* InScSe₃Zn (P2₁/m, no. 11), (010) surface plane, 7.8 Å film: r2SCAN meta-GGA average nearest-neighbour interatomic distance 2.536 Å, extent of the slab's atomic coordinates along the surface normal 6.600 Å, shortest nearest-neighbor distance 2.311 Å
* Au3In5Sb (Imm2), (010) surface, 7.0 Å film: r2SCAN meta-GGA average nearest-neighbour interatomic distance 2.841 Å, extent of the slab's atomic coordinates along the surface normal 5.221 Å, shortest nearest-neighbor distance 2.790 Å
* AgCa₆Pd₅, (010) thin film, about 15 Å thick ({110} on the underlying cubic axes), with Sr for the outermost Ca: DFT (PBEsol) average nearest-neighbour interatomic distance 2.950 Å, distance between the outermost atomic planes 13.09 Å, distance from a substituted site to the nearest host atom in the film 3.079 Å
* TiTe (Pnma), (010) surface, 11.0 Å film: r2SCAN meta-GGA average nearest-neighbour interatomic distance 2.671 Å, extent of the slab's atomic coordinates along the surface normal 10.04 Å, shortest nearest-neighbor distance 2.631 Å
* SbSc₅Se₅, (100) thin film, about 12 Å thick (on the ordered crystal's own axes), with Al for the outermost Sc: DFT (PBEsol) average nearest-neighbour interatomic distance 2.603 Å, distance between the outermost atomic planes 10.33 Å, distance from a substituted site to the nearest host atom in the film 2.529 Å
* GaHfPdRu (I4̄m2, no. 119), (100) surface plane, 8.4 Å film: r2SCAN meta-GGA average nearest-neighbour interatomic distance 2.649 Å, extent of the slab's atomic coordinates along the surface normal 6.531 Å, shortest nearest-neighbor distance 2.603 Å
* CoNi (P-6m2), (11-20) surface, 7.4 Å film: DFT (PBEsol) average nearest-neighbour interatomic distance 2.371 Å, extent of the slab's atomic coordinates along the surface normal 5.988 Å, shortest nearest-neighbor distance 2.356 Å
* GeO₆V₂ (C2/m, no. 12), (100) surface plane, 20.6 Å film: r2SCAN meta-GGA average nearest-neighbour interatomic distance 1.837 Å, extent of the slab's atomic coordinates along the surface normal 20.10 Å, shortest nearest-neighbor distance 1.774 Å